Simulation summary

Task: estimate the r2SCAN result for Cu3Pd3Ge2 (R-3m) (at 4 GPa).
Answer: volume per atom 13.3 A^3/atom